Simulation summary

1. monoclinic gallium(III) oxide, (Li_i + Zn_Ga) complex, charge +2, spin 1, on the Ga site with 4 O at a mean 1.84 Å, about Cs symmetry, nucleus: Li with 4 O at 1.87 to 1.97 Å, 1 Zn at 2.50 Å and 1 Ga at 2.51 Å, part of the defect, 1.89 Å from the atom with the most spin: DFT-HSE06 isotropic hyperfine constant a(⁷Li) -0.63 MHz, ⁷Li dipolar hyperfine coupling T (A∥ = a_iso + 2T) 2.27 MHz, ⁷Li quadrupolar coupling constant CQ 0.20 MHz, electric field gradient asymmetry parameter 0.74, net unpaired spin inside the atomic Voronoi polyhedron 0.006 electrons
2. aluminum nitride, (Li_Al + Li_Al) complex, charge -1, spin 1/2, about C1 symmetry, nucleus: Li with 3 N at 1.93 to 1.96 Å, part of the defect, 3.1 Å from the atom with the most spin: r²SCAN on HSE06 geometries (remark: the ground state is unsure) isotropic hyperfine constant a(⁷Li) -0.72 MHz, ⁷Li dipolar hyperfine coupling T (A∥ = a_iso + 2T) 0.71 MHz, ⁷Li quadrupolar coupling constant CQ -0.47 MHz, net unpaired spin inside the atomic Voronoi polyhedron 0.004 electrons